Relaxed structures from a DFT study of interstitial Na at the threading edge (a-type) dislocation in SiC (P63mc)

They can include metastable forms and reference structures, such as a clean host or a free molecule. Learned potentials proposed many of the starting structures, and made any amorphous part.

The defect in the dipole's cell (C240NaSi240, charge +1), relaxed in r2SCAN:
481
Lattice="13.9724 -16.1839 0.0157 16.7774 16.1839 -0.0009 0 0 10.0766" pbc="T T T"
Si 14.817 -13.961 0.017
Si 13.485 -11.261 0.017
Si 10.42 -11.23 0.029
Si 8.995 -8.569 0.022
Si 12.034 -8.585 0.014
Si 7.481 -5.976 0.014
Si 10.5 -5.936 0.01
Si 3.005 -3.274 0.011
Si 8.898 -3.33 0.011
Si 26.5 -0.407 0.033
Si 29.596 -0.44 0.02
Si 19.119 -0.259 0.043
Si 4.05 2.107 0.011
Si 7.647 2.097 0.017
Si 25.462 2.324 0.049
Si 28.494 2.261 0.027
Si 19.809 2.571 0.041
Si 18.178 5.122 0.016
Si 24.182 5.057 0.043
Si 21.183 5.191 0.044
Si 16.616 7.729 0.004
Si 19.65 7.722 0.017
Si 22.725 7.682 0.022
Si 21.199 10.243 0.012
Si 18.17 10.341 0.008
Si 16.81 13.043 0.005
Si 13.747 13.075 -0.001
Si 4.8 -0.776 0.079
Si 7.105 -0.801 0.112
Si 23.294 -0.319 0.108
Si 22.548 2.525 0.078
C 16.8 2.422 1.836
C 14.845 -13.968 1.906
C 10.426 -11.251 1.911
C 13.495 -11.276 1.906
C 16.627 -11.316 1.906
C 8.992 -8.6 1.9
C 12.035 -8.605 1.899
C 15.114 -8.592 1.897
C 18.228 -8.576 1.893
C 21.329 -8.549 1.892
C 7.479 -6.012 1.885
C 10.498 -5.963 1.891
C 13.525 -5.906 1.89
C 16.61 -5.854 1.882
C 19.747 -5.754 1.878
C 22.897 -5.78 1.877
C 5.952 -3.477 1.854
C 8.899 -3.362 1.886
C 3.018 -3.269 1.893
C 11.844 -3.224 1.89
C 14.875 -3.167 1.881
C 18.001 -3.07 1.868
C 24.613 -3.089 1.9
C 21.365 -3.011 1.89
C 7.28 -0.752 1.94
C 4.667 -0.687 1.928
C 1.831 -0.495 1.879
C 10.02 -0.544 1.879
C 12.951 -0.455 1.874
C 15.941 -0.39 1.851
C 26.524 -0.417 1.92
C 29.587 -0.445 1.907
C 18.905 -0.151 1.926
C 4.108 2.092 1.896
C 7.506 2.057 1.898
C 10.769 2.214 1.882
C 13.863 2.299 1.867
C 25.48 2.299 1.921
C 28.513 2.251 1.911
C 19.723 2.571 1.898
C 5.818 4.811 1.885
C 8.974 4.884 1.89
C 12.097 4.973 1.88
C 15.145 5.045 1.875
C 24.178 5.011 1.916
C 18.151 5.11 1.89
C 21.178 5.123 1.913
C 22.72 7.643 1.897
C 10.468 7.665 1.879
C 13.558 7.699 1.882
C 16.608 7.718 1.887
C 19.65 7.687 1.893
C 21.197 10.212 1.884
C 18.175 10.327 1.889
C 12.053 10.383 1.881
C 15.135 10.377 1.886
C 16.814 13.03 1.891
C 13.761 13.061 1.891
C 23.377 -0.367 2.023
C 22.522 2.423 1.951
Si 13.215 -14.859 2.537
Si 11.922 -12.157 2.54
Si 15.019 -12.185 2.528
Si 10.498 -9.487 2.539
Si 13.563 -9.493 2.53
Si 16.666 -9.5 2.52
Si 19.785 -9.518 2.513
Si 8.995 -6.86 2.533
Si 5.944 -6.822 2.535
Si 12.025 -6.836 2.527
Si 15.086 -6.79 2.517
Si 18.2 -6.731 2.505
Si 21.319 -6.696 2.504
Si 4.445 -4.254 2.522
Si 7.449 -4.296 2.521
Si 10.413 -4.211 2.522
Si 13.401 -4.12 2.515
Si 16.491 -4.047 2.503
Si 22.971 -3.973 2.492
Si 26.14 -4.015 2.526
Si 19.687 -3.899 2.49
Si 5.968 -1.778 2.514
Si 8.715 -1.616 2.521
Si 3.186 -1.509 2.537
Si 11.556 -1.438 2.512
Si 14.529 -1.375 2.495
Si 17.554 -1.282 2.471
Si 24.895 -1.309 2.531
Si 28.004 -1.349 2.533
Si 5.726 0.961 2.468
Si 9.28 1.178 2.498
Si 2.375 1.252 2.508
Si 12.425 1.32 2.5
Si 15.446 1.393 2.494
Si 26.926 1.361 2.546
Si 18.318 1.609 2.474
Si 4.21 3.908 2.497
Si 7.419 3.891 2.493
Si 10.589 4.016 2.5
Si 13.674 4.089 2.504
Si 25.647 4.079 2.549
Si 16.681 4.177 2.508
Si 19.671 4.274 2.549
Si 8.927 6.715 2.502
Si 12.034 6.772 2.507
Si 15.095 6.813 2.515
Si 18.125 6.841 2.53
Si 21.179 6.84 2.546
Si 24.225 6.757 2.546
Si 19.663 9.411 2.531
Si 10.482 9.478 2.499
Si 13.586 9.481 2.513
Si 16.638 9.469 2.523
Si 15.258 12.144 2.52
Si 18.266 12.075 2.526
Si 17.063 14.803 2.521
Si 23.909 1.441 2.568
Si 22.637 4.189 2.571
Si 21.626 -1.34 2.802
C 20.144 -0.18 2.837
Si 21.021 1.579 2.763
C 5.951 -1.866 4.33
C 13.27 -14.863 4.437
C 11.95 -12.161 4.437
C 15.039 -12.187 4.428
C 10.514 -9.486 4.43
C 13.574 -9.497 4.426
C 16.673 -9.5 4.422
C 19.789 -9.527 4.422
C 9.002 -6.866 4.415
C 5.942 -6.828 4.415
C 12.027 -6.845 4.418
C 15.085 -6.794 4.417
C 18.203 -6.734 4.413
C 21.323 -6.695 4.415
C 4.438 -4.281 4.394
C 7.45 -4.326 4.396
C 10.411 -4.236 4.405
C 13.381 -4.134 4.409
C 16.479 -4.048 4.408
C 22.998 -3.977 4.406
C 26.156 -4.013 4.43
C 19.689 -3.887 4.395
C 8.744 -1.696 4.4
C 3.231 -1.53 4.411
C 11.516 -1.464 4.406
C 14.485 -1.396 4.392
C 28.072 -1.361 4.431
C 17.525 -1.292 4.351
C 24.995 -1.32 4.426
C 5.662 1.052 4.414
C 9.256 1.177 4.415
C 2.413 1.257 4.42
C 12.379 1.309 4.405
C 15.412 1.376 4.396
C 26.998 1.365 4.446
C 18.313 1.624 4.366
C 4.214 3.92 4.408
C 7.41 3.865 4.407
C 10.576 4.005 4.404
C 13.659 4.074 4.403
C 25.69 4.104 4.445
C 16.67 4.164 4.405
C 22.689 4.242 4.447
C 19.673 4.274 4.429
C 8.921 6.704 4.405
C 12.03 6.763 4.406
C 15.091 6.805 4.409
C 18.121 6.835 4.414
C 21.178 6.842 4.423
C 24.242 6.773 4.43
C 19.659 9.403 4.409
C 10.487 9.47 4.405
C 13.592 9.478 4.41
C 16.643 9.464 4.41
C 15.279 12.137 4.412
C 18.282 12.067 4.406
C 17.117 14.787 4.416
C 24.057 1.544 4.456
C 21.206 1.664 4.558
Si 18.833 -0.076 4.765
Si 21.39 -3.106 4.926
Si 16.638 -11.319 5.039
Si 15.118 -8.595 5.041
Si 18.23 -8.586 5.033
Si 21.33 -8.565 5.031
Si 10.496 -5.974 5.047
Si 13.516 -5.912 5.039
Si 16.601 -5.856 5.03
Si 19.741 -5.775 5.02
Si 22.914 -5.8 5.032
Si 8.89 -3.419 5.05
Si 3.044 -3.283 5.04
Si 11.814 -3.238 5.036
Si 14.837 -3.172 5.024
Si 17.962 -3.048 5.014
Si 4.787 -0.703 5.004
Si 12.89 -0.469 5.031
Si 15.885 -0.396 5.011
Si 7.495 2.012 5.033
Si 4.112 2.107 5.021
Si 10.747 2.206 5.027
Si 13.837 2.283 5.025
Si 16.802 2.41 5.037
Si 5.819 4.798 5.023
Si 8.967 4.858 5.017
Si 12.09 4.958 5.024
Si 15.139 5.032 5.032
Si 10.471 7.647 5.021
Si 13.561 7.689 5.031
Si 16.61 7.71 5.042
Si 21.194 10.2 5.05
Si 18.184 10.321 5.043
Si 12.067 10.374 5.029
Si 15.151 10.368 5.038
Si 16.85 13.02 5.041
Si 13.801 13.051 5.039
Si 14.888 -13.969 5.054
Si 13.52 -11.276 5.053
Si 10.463 -11.233 5.068
Si 9.005 -8.59 5.06
Si 12.046 -8.604 5.052
Si 7.477 -6.027 5.051
Si 5.949 -3.522 5.051
Si 24.646 -3.096 5.056
Si 7.26 -1.022 5.099
Si 9.953 -0.561 5.058
Si 1.917 -0.503 5.062
Si 26.671 -0.392 5.077
Si 29.674 -0.447 5.064
Si 23.898 -0.104 5.144
Si 28.579 2.256 5.067
Si 25.595 2.37 5.093
Si 19.752 2.545 5.085
Si 22.628 2.527 5.122
Si 24.213 5.049 5.077
Si 18.148 5.099 5.051
Si 21.18 5.124 5.063
Si 22.719 7.643 5.06
Si 19.647 7.683 5.052
Na 21.262 -0.534 5.603
C 19.002 -0.294 6.755
C 14.869 -13.965 6.948
C 13.508 -11.266 6.943
C 16.629 -11.308 6.935
C 9.009 -8.571 6.94
C 12.042 -8.591 6.938
C 15.116 -8.585 6.934
C 18.232 -8.579 6.932
C 21.331 -8.553 6.929
C 7.483 -5.996 6.925
C 10.494 -5.942 6.929
C 13.519 -5.895 6.928
C 16.611 -5.848 6.925
C 19.748 -5.743 6.917
C 22.882 -5.741 6.93
C 5.949 -3.499 6.912
C 3.036 -3.28 6.909
C 8.866 -3.348 6.916
C 11.81 -3.216 6.92
C 14.854 -3.163 6.915
C 17.992 -3.066 6.91
C 24.599 -3.061 6.945
C 21.321 -2.834 6.858
C 5.128 -0.785 6.878
C 6.767 -0.809 6.89
C 2.034 -0.509 6.943
C 9.801 -0.548 6.935
C 12.868 -0.464 6.917
C 15.916 -0.41 6.897
C 29.678 -0.447 6.95
C 23.531 -0.307 6.927
C 4.108 2.113 6.925
C 7.582 2.088 6.93
C 10.792 2.229 6.923
C 13.873 2.295 6.914
C 16.868 2.372 6.921
C 19.739 2.6 6.949
C 5.829 4.794 6.924
C 8.992 4.898 6.912
C 12.107 4.984 6.915
C 15.161 5.037 6.919
C 18.155 5.123 6.93
C 21.184 5.18 6.933
C 10.468 7.679 6.917
C 13.564 7.706 6.921
C 16.61 7.729 6.924
C 19.645 7.712 6.927
C 22.724 7.674 6.935
C 21.193 10.223 6.922
C 18.178 10.338 6.922
C 12.051 10.398 6.923
C 15.142 10.387 6.925
C 16.843 13.034 6.924
C 13.776 13.07 6.926
C 10.448 -11.234 6.954
C 26.599 -0.406 6.96
C 25.535 2.329 6.979
C 28.55 2.257 6.956
C 22.657 2.581 6.978
C 24.217 5.07 6.957
Si 19.774 -7.622 7.55
Si 18.126 -4.886 7.537
Si 21.309 -4.791 7.53
Si 13.25 -2.252 7.549
Si 16.317 -2.193 7.536
Si 19.479 -2.049 7.508
Si 14.292 0.518 7.543
Si 17.316 0.598 7.505
Si 9.123 3.089 7.548
Si 12.275 3.192 7.546
Si 15.313 3.26 7.549
Si 7.387 5.766 7.542
Si 10.519 5.856 7.543
Si 13.611 5.918 7.55
Si 8.902 8.582 7.539
Si 12.018 8.593 7.548
Si 16.526 -13.11 7.571
Si 13.367 -13.041 7.581
Si 11.998 -10.358 7.58
Si 15.086 -10.387 7.567
Si 18.228 -10.436 7.56
Si 8.972 -10.299 7.592
Si 7.489 -7.708 7.578
Si 10.524 -7.695 7.574
Si 13.568 -7.685 7.564
Si 16.66 -7.671 7.555
Si 5.954 -5.181 7.571
Si 8.96 -5.092 7.572
Si 11.965 -5 7.561
Si 15.019 -4.962 7.55
Si 24.489 -4.873 7.561
Si 4.575 -2.494 7.55
Si 7.337 -2.545 7.572
Si 10.241 -2.328 7.561
Si 26.262 -2.191 7.577
Si 23.085 -2.09 7.563
Si 3.756 0.34 7.569
Si 8.084 0.336 7.583
Si 0.566 0.449 7.568
Si 11.229 0.453 7.558
Si 28.226 0.493 7.593
Si 25.194 0.581 7.629
Si 20.095 0.922 7.581
Si 22.345 0.911 7.641
Si 5.839 2.923 7.564
Si 27.094 3.194 7.603
Si 18.244 3.399 7.582
Si 24.145 3.357 7.63
Si 21.193 3.497 7.603
Si 16.637 5.978 7.563
Si 19.655 5.999 7.579
Si 22.716 5.967 7.591
Si 21.186 8.513 7.574
Si 15.095 8.614 7.557
Si 18.139 8.595 7.565
Si 19.725 11.16 7.564
Si 13.633 11.285 7.554
Si 16.702 11.264 7.56
Si 18.422 13.902 7.56
Si 15.383 13.962 7.56
C 5.958 -5.152 9.442
C 15.037 -4.951 9.449
C 18.141 -4.879 9.439
C 21.305 -4.774 9.439
C 4.517 -2.479 9.432
C 7.394 -2.503 9.439
C 10.292 -2.304 9.45
C 13.303 -2.237 9.446
C 16.374 -2.185 9.437
C 19.561 -2.057 9.449
C 3.562 0.368 9.436
C 8.28 0.375 9.439
C 11.337 0.476 9.439
C 14.382 0.534 9.431
C 17.448 0.599 9.415
C 12.313 3.21 9.442
C 15.351 3.279 9.427
C 18.291 3.391 9.449
C 7.387 5.772 9.448
C 10.528 5.87 9.446
C 13.622 5.931 9.443
C 16.651 5.981 9.448
C 12.015 8.605 9.446
C 15.092 8.622 9.449
C 14.431 -15.724 9.466
C 16.491 -13.102 9.474
C 13.32 -13.037 9.474
C 11.977 -10.357 9.471
C 15.072 -10.382 9.468
C 18.227 -10.435 9.466
C 8.95 -10.309 9.474
C 7.49 -7.697 9.457
C 10.521 -7.693 9.462
C 13.567 -7.678 9.461
C 16.663 -7.666 9.456
C 19.772 -7.608 9.453
C 22.873 -7.589 9.455
C 8.976 -5.077 9.454
C 11.98 -4.986 9.455
C 24.472 -4.86 9.459
C 26.203 -2.184 9.472
C 23.008 -2.089 9.472
C 25.011 0.547 9.515
C 28.121 0.492 9.479
C 22.022 0.844 9.498
C 20.396 0.883 9.471
C 5.841 2.884 9.462
C 9.155 3.107 9.455
C 27.036 3.189 9.484
C 24.086 3.322 9.5
C 21.199 3.521 9.467
C 19.662 6.009 9.458
C 22.717 5.972 9.467
C 21.192 8.522 9.455
C 18.136 8.601 9.453
C 19.711 11.165 9.452
C 13.613 11.295 9.45
C 16.684 11.274 9.453
C 18.369 13.914 9.451
C 15.328 13.97 9.454
Si 18.02 -3.058 10.048
Si 16.001 -0.385 10.044
Si 16.912 2.386 10.046
Si 16.611 -11.305 10.086
Si 15.11 -8.58 10.08
Si 18.228 -8.579 10.071
Si 21.329 -8.55 10.07
Si 13.528 -5.885 10.076
Si 16.615 -5.841 10.063
Si 19.741 -5.754 10.053
Si 22.879 -5.749 10.056
Si 5.949 -3.436 10.069
Si 11.846 -3.198 10.079
Si 14.888 -3.147 10.065
Si 24.573 -3.058 10.079
Si 21.301 -2.918 10.063
Si 1.903 -0.498 10.073
Si 9.94 -0.523 10.077
Si 12.952 -0.444 10.066
Si 10.845 2.241 10.068
Si 13.924 2.311 10.059
Si 5.827 4.79 10.062
Si 9.007 4.909 10.067
Si 12.126 4.994 10.065
Si 15.179 5.048 10.068
Si 10.474 7.683 10.06
Si 13.568 7.712 10.069
Si 12.046 10.401 10.065
Si 15.134 10.391 10.076

The defect in the dipole's cell (C240NaSi240, charge +1), relaxed in r2SCAN:
481
Lattice="13.9724 -16.1839 0.0157 16.7774 16.1839 -0.0009 0 0 10.0766" pbc="T T T"
Si 16.601 -11.307 0.014
Si 21.33 -8.554 0.015
Si 19.756 -5.755 0.017
Si 3.007 -3.264 0.008
Si 8.903 -3.333 0.01
Si 11.85 -3.205 0.009
Si 18.04 -3.055 0.01
Si 24.574 -3.062 0.021
Si 21.336 -2.935 0.023
Si 9.944 -0.529 0.009
Si 12.953 -0.452 0.005
Si 26.497 -0.41 0.016
Si 29.591 -0.441 0.014
Si 19.126 -0.25 0.027
Si 23.338 -0.307 0.046
Si 4.039 2.108 0.012
Si 7.641 2.093 0.025
Si 10.843 2.236 0.005
Si 25.447 2.305 0.014
Si 28.475 2.251 0.011
Si 9.005 4.905 0.004
Si 21.18 5.217 0.011
Si 10.474 7.678 0
Si 12.043 10.401 -0.001
Si 18.167 10.354 0.002
Si 16.807 13.049 0.003
Si 13.742 13.078 0.002
Si 4.808 -0.769 0.077
Si 7.115 -0.805 0.114
C 19.678 2.651 1.841
C 14.828 -13.966 1.903
C 10.409 -11.258 1.893
C 13.481 -11.279 1.901
C 16.617 -11.314 1.911
C 8.991 -8.597 1.884
C 12.03 -8.611 1.895
C 15.111 -8.592 1.903
C 18.229 -8.572 1.91
C 21.33 -8.554 1.912
C 7.483 -6.007 1.877
C 10.503 -5.968 1.888
C 13.529 -5.909 1.897
C 16.62 -5.847 1.902
C 22.906 -5.785 1.907
C 19.76 -5.742 1.917
C 5.959 -3.468 1.851
C 8.912 -3.371 1.884
C 3.023 -3.258 1.889
C 11.855 -3.229 1.898
C 14.891 -3.168 1.9
C 24.615 -3.092 1.916
C 18.031 -3.048 1.911
C 21.404 -2.996 1.912
C 7.311 -0.767 1.935
C 4.682 -0.675 1.928
C 10.039 -0.551 1.887
C 1.836 -0.49 1.877
C 12.975 -0.461 1.89
C 15.992 -0.39 1.891
C 26.539 -0.419 1.899
C 29.591 -0.444 1.899
C 23.452 -0.335 1.915
C 18.987 -0.107 1.909
C 4.091 2.101 1.899
C 7.495 2.053 1.906
C 10.773 2.205 1.896
C 28.492 2.246 1.898
C 13.879 2.294 1.886
C 25.456 2.294 1.897
C 16.836 2.417 1.87
C 22.573 2.489 1.87
C 5.812 4.81 1.897
C 8.974 4.876 1.904
C 12.103 4.965 1.893
C 15.152 5.042 1.883
C 24.177 5.026 1.879
C 18.142 5.138 1.873
C 21.176 5.157 1.876
C 10.471 7.656 1.895
C 13.56 7.696 1.889
C 16.603 7.731 1.882
C 19.646 7.706 1.878
C 22.722 7.657 1.877
C 21.199 10.224 1.875
C 18.174 10.339 1.884
C 12.055 10.378 1.892
C 15.134 10.381 1.887
C 16.816 13.036 1.889
C 13.763 13.061 1.892
C 20.472 -0.05 2.314
Si 21.057 1.61 2.269
Si 13.193 -14.861 2.53
Si 11.904 -12.167 2.528
Si 15.005 -12.186 2.527
Si 10.49 -9.497 2.526
Si 13.557 -9.499 2.529
Si 16.664 -9.498 2.529
Si 19.785 -9.518 2.529
Si 8.997 -6.86 2.524
Si 5.947 -6.809 2.522
Si 12.026 -6.844 2.526
Si 15.093 -6.791 2.528
Si 18.215 -6.722 2.531
Si 21.33 -6.696 2.534
Si 7.455 -4.292 2.516
Si 4.45 -4.241 2.516
Si 10.423 -4.219 2.523
Si 13.411 -4.125 2.525
Si 16.515 -4.04 2.528
Si 22.971 -3.969 2.549
Si 26.14 -4.015 2.538
Si 19.749 -3.866 2.546
Si 5.984 -1.766 2.512
Si 8.734 -1.629 2.522
Si 3.194 -1.496 2.535
Si 11.571 -1.445 2.52
Si 14.558 -1.38 2.508
Si 17.653 -1.258 2.506
Si 24.923 -1.307 2.535
Si 28.008 -1.346 2.533
Si 5.688 0.989 2.476
Si 9.275 1.165 2.506
Si 2.356 1.258 2.509
Si 12.435 1.314 2.512
Si 26.9 1.349 2.529
Si 15.468 1.39 2.506
Si 23.89 1.416 2.532
Si 18.369 1.588 2.487
Si 4.198 3.914 2.505
Si 7.413 3.889 2.503
Si 10.589 4.01 2.513
Si 13.679 4.088 2.514
Si 25.629 4.064 2.525
Si 16.692 4.184 2.508
Si 22.638 4.232 2.517
Si 19.67 4.334 2.509
Si 8.927 6.711 2.519
Si 12.035 6.769 2.519
Si 15.096 6.818 2.518
Si 24.226 6.765 2.521
Si 18.119 6.868 2.517
Si 21.179 6.871 2.521
Si 19.662 9.431 2.521
Si 10.484 9.474 2.52
Si 13.586 9.483 2.52
Si 16.635 9.484 2.521
Si 18.267 12.089 2.523
Si 15.256 12.151 2.521
Si 17.064 14.81 2.518
Si 21.827 -1.242 2.631
C 5.957 -1.856 4.328
C 13.229 -14.864 4.429
C 11.921 -12.173 4.423
C 15.021 -12.188 4.427
C 10.494 -9.508 4.418
C 13.564 -9.506 4.424
C 16.669 -9.5 4.431
C 19.786 -9.532 4.438
C 8.998 -6.873 4.407
C 12.024 -6.857 4.418
C 5.943 -6.816 4.402
C 15.087 -6.8 4.428
C 18.214 -6.728 4.438
C 21.326 -6.711 4.442
C 4.442 -4.269 4.388
C 7.455 -4.322 4.392
C 10.417 -4.244 4.406
C 13.389 -4.141 4.42
C 16.492 -4.056 4.433
C 26.169 -4.028 4.439
C 8.754 -1.704 4.402
C 3.236 -1.518 4.41
C 11.519 -1.472 4.414
C 14.475 -1.41 4.406
C 22.139 -1.412 4.408
C 28.076 -1.357 4.428
C 17.525 -1.336 4.387
C 25.042 -1.314 4.426
C 5.643 1.062 4.419
C 9.261 1.171 4.424
C 2.392 1.263 4.419
C 12.402 1.305 4.419
C 26.91 1.346 4.424
C 15.463 1.384 4.412
C 23.807 1.414 4.421
C 18.472 1.576 4.414
C 4.202 3.922 4.414
C 7.406 3.862 4.418
C 10.581 3.999 4.417
C 13.671 4.07 4.415
C 25.633 4.053 4.419
C 16.694 4.161 4.406
C 22.638 4.246 4.392
C 19.679 4.319 4.386
C 8.922 6.696 4.422
C 12.037 6.751 4.419
C 15.1 6.799 4.412
C 24.225 6.761 4.407
C 18.123 6.85 4.402
C 21.174 6.878 4.398
C 10.498 9.447 4.425
C 19.659 9.421 4.398
C 13.599 9.469 4.417
C 16.646 9.471 4.408
C 15.284 12.139 4.413
C 18.285 12.078 4.402
C 17.119 14.795 4.414
C 23.002 -4.036 4.458
C 19.738 -3.846 4.451
Si 10.423 -11.269 5.048
Si 13.495 -11.288 5.047
Si 16.623 -11.319 5.044
Si 8.994 -8.602 5.045
Si 12.032 -8.622 5.046
Si 15.111 -8.603 5.047
Si 18.23 -8.585 5.049
Si 7.48 -6.022 5.043
Si 10.495 -5.984 5.045
Si 13.516 -5.925 5.046
Si 16.608 -5.868 5.048
Si 19.764 -5.753 5.049
Si 5.953 -3.514 5.046
Si 3.047 -3.271 5.036
Si 11.82 -3.248 5.044
Si 14.85 -3.191 5.044
Si 24.646 -3.099 5.046
Si 4.791 -0.694 5.004
Si 12.877 -0.473 5.049
Si 23.559 -0.417 5.037
Na 20.904 0.25 4.985
Si 7.486 2.013 5.042
Si 4.092 2.114 5.027
Si 10.749 2.204 5.04
Si 13.851 2.29 5.043
Si 5.811 4.798 5.034
Si 8.964 4.855 5.03
Si 12.092 4.955 5.036
Si 15.145 5.032 5.039
Si 24.19 5.03 5.045
Si 18.149 5.125 5.041
Si 21.177 5.178 5.034
Si 10.475 7.639 5.037
Si 13.563 7.687 5.038
Si 16.608 7.723 5.039
Si 19.643 7.709 5.039
Si 22.721 7.658 5.042
Si 21.196 10.214 5.041
Si 18.183 10.337 5.037
Si 12.07 10.368 5.039
Si 15.149 10.374 5.039
Si 16.849 13.029 5.038
Si 13.801 13.055 5.037
Si 14.856 -13.971 5.05
Si 21.328 -8.567 5.051
Si 22.921 -5.818 5.058
Si 8.897 -3.423 5.05
Si 18.005 -3.102 5.054
Si 21.494 -2.986 5.072
Si 7.271 -1.026 5.101
Si 9.954 -0.565 5.065
Si 1.912 -0.499 5.06
Si 29.657 -0.453 5.057
Si 15.807 -0.383 5.053
Si 26.618 -0.431 5.052
Si 28.514 2.239 5.05
Si 25.442 2.286 5.052
Si 16.853 2.426 5.053
Si 22.47 2.549 5.062
Si 19.875 2.651 5.069
Si 18.43 -0.072 5.186
C 14.85 -13.968 6.944
C 10.422 -11.253 6.933
C 13.49 -11.275 6.937
C 16.617 -11.312 6.939
C 8.998 -8.579 6.925
C 12.032 -8.602 6.933
C 15.109 -8.592 6.94
C 18.229 -8.585 6.948
C 7.483 -5.994 6.917
C 10.493 -5.949 6.926
C 13.519 -5.902 6.935
C 16.613 -5.854 6.946
C 5.952 -3.494 6.907
C 8.87 -3.351 6.915
C 3.038 -3.272 6.906
C 11.815 -3.223 6.927
C 14.861 -3.167 6.933
C 18.006 -3.073 6.947
C 24.596 -3.072 6.949
C 5.131 -0.78 6.877
C 6.77 -0.807 6.891
C 9.802 -0.553 6.942
C 2.032 -0.505 6.942
C 12.862 -0.47 6.934
C 15.895 -0.407 6.93
C 26.599 -0.421 6.944
C 29.675 -0.45 6.945
C 18.933 -0.298 6.905
C 23.553 -0.345 6.927
C 4.096 2.114 6.929
C 7.58 2.086 6.939
C 10.794 2.224 6.935
C 28.52 2.244 6.938
C 13.878 2.293 6.931
C 25.488 2.295 6.933
C 16.869 2.378 6.928
C 19.748 2.609 6.921
C 22.598 2.558 6.916
C 5.823 4.79 6.935
C 8.991 4.892 6.926
C 12.109 4.978 6.928
C 15.164 5.037 6.925
C 18.156 5.135 6.913
C 24.191 5.057 6.921
C 21.175 5.194 6.903
C 10.47 7.668 6.933
C 13.565 7.702 6.928
C 16.61 7.735 6.921
C 19.642 7.726 6.913
C 22.72 7.682 6.916
C 21.194 10.233 6.913
C 18.178 10.348 6.917
C 12.053 10.389 6.933
C 15.142 10.388 6.926
C 16.844 13.038 6.921
C 13.776 13.066 6.927
C 21.33 -8.562 6.951
C 19.752 -5.754 6.951
C 22.883 -5.761 6.96
C 21.32 -2.896 6.974
Si 4.578 -2.487 7.547
Si 13.34 -13.053 7.57
Si 16.508 -13.113 7.572
Si 11.978 -10.374 7.568
Si 15.071 -10.395 7.568
Si 18.22 -10.439 7.57
Si 8.955 -10.312 7.567
Si 7.488 -7.705 7.565
Si 10.517 -7.705 7.566
Si 13.561 -7.696 7.567
Si 16.657 -7.68 7.569
Si 19.774 -7.625 7.571
Si 5.956 -5.175 7.565
Si 8.962 -5.095 7.569
Si 11.965 -5.009 7.564
Si 15.022 -4.974 7.565
Si 18.137 -4.902 7.57
Si 24.485 -4.876 7.571
Si 21.316 -4.799 7.58
Si 7.341 -2.545 7.57
Si 10.244 -2.333 7.566
Si 13.252 -2.262 7.564
Si 16.329 -2.211 7.566
Si 26.251 -2.196 7.571
Si 19.53 -2.103 7.565
Si 23.077 -2.095 7.583
Si 3.752 0.341 7.569
Si 8.084 0.336 7.589
Si 0.554 0.445 7.563
Si 11.223 0.449 7.572
Si 14.269 0.518 7.573
Si 25.155 0.528 7.577
Si 28.203 0.476 7.575
Si 17.245 0.628 7.597
Si 22.339 0.846 7.558
Si 20.088 0.93 7.585
Si 5.829 2.923 7.572
Si 9.118 3.087 7.56
Si 12.271 3.191 7.561
Si 27.053 3.167 7.568
Si 15.309 3.269 7.564
Si 24.118 3.329 7.563
Si 18.243 3.415 7.557
Si 21.191 3.515 7.585
Si 7.382 5.764 7.557
Si 10.516 5.853 7.558
Si 13.607 5.92 7.558
Si 16.634 5.99 7.559
Si 19.653 6.018 7.561
Si 22.713 5.975 7.564
Si 21.186 8.526 7.561
Si 8.903 8.578 7.562
Si 12.016 8.592 7.558
Si 15.091 8.62 7.558
Si 18.136 8.609 7.558
Si 19.725 11.17 7.558
Si 13.629 11.287 7.557
Si 16.698 11.272 7.557
Si 18.42 13.907 7.557
Si 15.376 13.962 7.557
C 8.942 -10.309 9.448
C 7.489 -7.692 9.443
C 5.96 -5.147 9.435
C 8.98 -5.078 9.45
C 4.522 -2.474 9.43
C 7.401 -2.504 9.435
C 3.563 0.369 9.437
C 8.288 0.374 9.443
C 20.39 0.91 9.444
C 22.025 0.857 9.434
C 15.353 3.277 9.445
C 24.085 3.329 9.437
C 18.271 3.411 9.418
C 21.19 3.546 9.435
C 16.645 5.991 9.442
C 19.654 6.025 9.438
C 22.714 5.985 9.438
C 21.19 8.532 9.441
C 15.088 8.625 9.45
C 18.132 8.611 9.445
C 19.711 11.173 9.447
C 18.37 13.917 9.448
C 14.429 -15.725 9.462
C 16.479 -13.104 9.475
C 13.303 -13.042 9.466
C 11.963 -10.365 9.46
C 15.06 -10.386 9.47
C 18.22 -10.438 9.477
C 10.518 -7.697 9.453
C 13.562 -7.683 9.463
C 16.661 -7.668 9.471
C 19.772 -7.611 9.478
C 11.983 -4.991 9.459
C 15.041 -4.954 9.464
C 18.149 -4.877 9.474
C 24.472 -4.866 9.473
C 21.313 -4.793 9.481
C 10.299 -2.308 9.454
C 13.309 -2.242 9.46
C 16.383 -2.182 9.465
C 26.201 -2.189 9.472
C 19.572 -2.053 9.488
C 23.021 -2.093 9.486
C 11.342 0.471 9.451
C 14.383 0.53 9.457
C 25.019 0.547 9.469
C 28.118 0.487 9.465
C 17.424 0.618 9.452
C 5.835 2.881 9.469
C 9.155 3.102 9.468
C 12.316 3.203 9.458
C 27.014 3.178 9.457
C 7.385 5.766 9.464
C 10.529 5.862 9.461
C 13.622 5.928 9.452
C 8.903 8.584 9.462
C 12.014 8.6 9.456
C 13.61 11.295 9.454
C 16.681 11.279 9.451
C 15.327 13.97 9.452
Si 14.802 -13.964 10.09
Si 13.471 -11.269 10.087
Si 10.405 -11.243 10.085
Si 8.992 -8.571 10.083
Si 12.027 -8.594 10.085
Si 15.106 -8.585 10.086
Si 18.229 -8.58 10.089
Si 7.483 -5.971 10.082
Si 10.501 -5.942 10.083
Si 13.529 -5.891 10.084
Si 16.623 -5.843 10.085
Si 22.885 -5.756 10.09
Si 5.953 -3.43 10.066
Si 14.895 -3.154 10.083
Si 1.901 -0.494 10.071
Si 16.003 -0.392 10.082
Si 13.923 2.309 10.077
Si 16.913 2.396 10.067
Si 22.56 2.539 10.057
Si 19.786 2.605 10.051
Si 5.823 4.788 10.074
Si 12.125 4.992 10.077
Si 15.176 5.054 10.074
Si 18.171 5.144 10.075
Si 24.179 5.059 10.081
Si 13.565 7.715 10.076
Si 16.61 7.743 10.077
Si 19.645 7.74 10.079
Si 22.725 7.694 10.08
Si 21.199 10.254 10.079
Si 15.129 10.398 10.077
